Computed values

1. cyclo[C(CHC)CHCHCHCH]_ads → cyclo[C(CHC)CCHCHCH]_ads + H_ads at the ruthenium (0001) surface: rev-vdW-DF2 (remark: this method missed its lab check) activation barrier from the adsorbed reactant 1.23 eV
2. bond scission of adsorbed CH3OH that gives CH3O* and H* on rhodium (111): optB88-vdW//rev-vdW-DF2 (remark: the same calculation in rev-vdW-DF2 missed its lab check) activation barrier from the adsorbed reactant 0.85 eV, energy of the transition state relative to the gas-phase reactant 0.15 eV
3. bond scission of adsorbed MoOF3 that gives MoF3* and O* on molybdenum (110): optB88-vdW//rev-vdW-DF2 (remark: the same calculation in rev-vdW-DF2 missed its lab check; the saddle has no imaginary mode on a rigid slab; an earlier saddle may be higher) activation barrier from the adsorbed reactant 0.37 eV
4. reaction Ti(CH3CH(CH3)O)2* → Ti(CH3CH(CH3)O)* + CH3CH(CH3)O* on Si-terminated C54-TiSi2(111): rev-vdW-DF2 (remark: this method missed its lab check) activation barrier from the adsorbed reactant 0.31 eV
5. bond scission of adsorbed WOCl that gives WO* and Cl* on tungsten (110): r2SCAN+rVV10//rev-vdW-DF2 (remark: the same calculation in rev-vdW-DF2 missed its lab check) activation barrier from the adsorbed reactant 0.79 eV
6. the reaction CH3CH2CHC* → CH3CHCHC* + H* on Ir(111): optB88-vdW//rev-vdW-DF2 (remark: the same calculation in rev-vdW-DF2 missed its lab check) activation barrier from the adsorbed reactant 0.86 eV
7. the reaction cyclo[CH(SiCl3)CHCHCHCH]* → (Cp)* + SiCl3* on Ru/Si-terminated CsCl-type RuSi(110): optB88-vdW//rev-vdW-DF2 (remark: the same calculation in rev-vdW-DF2 missed its lab check) activation barrier from the adsorbed reactant 1.69 eV, energy of the transition state relative to the gas-phase reactant 0.33 eV